Simulation summary

According to LAK on r2SCAN geometries, an O atom (bonded to 1 Ga and 3 Zn; 3.71 Å from the defect) at interstitial H (charge +1; as a hydroxyl; nearest metals Zn at 2.3 Å, Ga at 2.5 Å, Zn at 2.6 Å, Ga at 2.7 Å and Zn at 3.4 Å) in a-InGaZnO4 (remark: such values missed their lab check; a learned potential made the glass) has an oxygen-17 quadrupolar coupling C_Q of -2.29 MHz.